First-principles data

AuInSn₂ (P4mm)
functional: OFR2
heat of formation: 0.01 eV/atom